Task: estimate the BLYP result for the (100) BaRh2GaAs surface in #107 (thickness t = 8.4 Å).
Answer: electronic density of states near the Fermi level (within about 0.2 eV) 0.573 states/eV per atom

Q: What does SG4 give for the (001) Nb3WMo2 surface in #74 (thickness t = 13.6 Å)?
A: The electronic density of states near the Fermi level (within about 0.2 eV) is 0.868 states/eV per atom.

Q: What does HSE06 give for Sr3PdSn3Bi2 in #189?
A: The electronic density of states near the Fermi level (within about 0.2 eV) is 0.387 states/eV per atom.

Task: estimate the GGA-PBEsol result for a slab model of the (100) surface of Mg3Si2 (~8 Å thick, outermost Mg replaced by Li).
Answer: electronic density of states near the Fermi level (within about 0.2 eV) 0.345 states/eV per atom

Task: estimate the GGA-PBEsol result for MgYSc4 in #123.
Answer: electronic density of states near the Fermi level (within about 0.2 eV) 1.613 states/eV per atom, Voigt–Reuss–Hill shear modulus 26.58 GPa, Young's modulus (Voigt–Reuss–Hill average) 67.77 GPa, elastic tensor component C11 92.91 GPa, elastic tensor component C12 14.51 GPa and elastic tensor component C13 43.79 GPa

Q: What does r²SCAN give for a slab model of the (100) surface of RuIn3 (with a thickness of about 7 Å)?
A: The electronic density of states near the Fermi level (within about 0.2 eV) is 0.490 states/eV per atom.

Task: estimate the BEEF-vdW result for Ti4Nb4Zn in I4/mmm.
Answer: electronic density of states near the Fermi level (within about 0.2 eV) 1.274 states/eV per atom

Task: estimate the HSE06 result for the (010) PdZn5 surface in #65 (thickness t = 11.5 Å) (remark: doubtful).
Answer: electronic density of states near the Fermi level (within about 0.2 eV) 0.217 states/eV per atom

Task: estimate the r²SCAN result for the (001) filled β-Mn-type Mo3Pd2N surface (thickness t = 8.5 Å).
Answer: electronic density of states near the Fermi level (within about 0.2 eV) 0.726 states/eV per atom

Task: estimate the GGA-PBEsol result for the (100) V4Pd surface in #69 (thickness t = 6.1 Å).
Answer: electronic density of states near the Fermi level (within about 0.2 eV) 1.133 states/eV per atom, DOS spin polarization near E_F 8.77 % and maximum spin magnetic moment on a single atom 1.233 Bohr magnetons

Task: estimate the HSE06 result for the (100) ScPd7Ga2 surface in #139 (thickness t = 8.0 Å).
Answer: electronic density of states near the Fermi level (within about 0.2 eV) 0.256 states/eV per atom

Q: What does GGA-PBEsol give for a (10-10) film of CaZnPb (about 12 Å thick, with Ga for the outermost Zn)?
A: The electronic density of states near the Fermi level (within about 0.2 eV) is 0.569 states/eV per atom.

Q: What does r²SCAN give for the (100) surface of WMoC2 in Imm2 (4.3 Å film)?
A: The electronic density of states near the Fermi level (within about 0.2 eV) is 0.661 states/eV per atom.

Task: estimate the MS-B86bl result for a (001) film of PtPd3Ag2 (about 8 Å thick (on the ordered crystal's own axes), with Au for the outermost Ag).
Answer: electronic density of states near the Fermi level (within about 0.2 eV) 1.206 states/eV per atom

Q: What does mBEEF give for Y3Rh2Sn in #123?
A: The electronic density of states near the Fermi level (within about 0.2 eV) is 0.469 states/eV per atom.

Q: What does optPBE-vdW give for LaN2 in #15?
A: The electronic density of states near the Fermi level (within about 0.2 eV) is 0.545 states/eV per atom.